DFT results

Crystal  Case  Functional  Remark  Principal ⁷³Ge hyperfine value (smallest in size) [MHz]  Principal ⁷³Ge hyperfine value (middle in size) [MHz]  Principal ⁷³Ge hyperfine value (largest in size) [MHz]
α-quartz GeO₂  F substituting for O paired with F substituting for O, charge +1, spin 1/2, about C1 symmetry, nucleus: Ge with 4 O at 1.73 to 1.74 Å, 3.39 Å from the atom with the most spin  DFT-HSE06  this charge is never the stable one; the isotropic part lacks core polarization  -28.8  -28.9  -33.7